formula & space group & system & method & result & measured \\
\hline
MnPSe4 & C2/m & - & r2SCAN+rVV10 & a-axis lattice constant 12.14 Å; cell length b 3.489 Å; c-axis length 6.123 Å; theoretical density 5.215 g/cm³; average distance from each atom to its closest neighbor 2.452 Å; conventional unit-cell parameter β 99.44 degrees & - \\
ZnTe & P6422 & - & HSE06 & a-axis lattice constant 4.312 Å; c-axis length 9.725 Å; theoretical density 6.138 g/cm³; average distance from each atom to its closest neighbor 2.697 Å; shortest center-to-vertex distance in the Te coordination polyhedron 2.697 Å; longest Te–neighbour distance in the first coordination sphere 2.697 Å & ZnTe (F-43m): density 5.7 g/cm³ (300 K) \\
CoNiAl3 & Imm2 & +1% biaxial strain in the (100) plane & r2SCAN & a-axis lattice constant 2.743 Å; cell length b 3.688 Å; c-axis length 12.90 Å; theoretical density 5.056 g/cm³; average distance from each atom to its closest neighbor 2.414 Å; shortest center-to-vertex distance in the Co coordination polyhedron 2.410 Å & - \\
Hf3AuN & Pm-3m & - & r2SCAN & a-axis lattice constant 4.385 Å; theoretical density 14.70 g/cm³; average distance from each atom to its closest neighbor 2.374 Å; shortest center-to-vertex distance in the N coordination polyhedron 2.193 Å; longest N–neighbour distance in the first coordination sphere 2.193 Å & - \\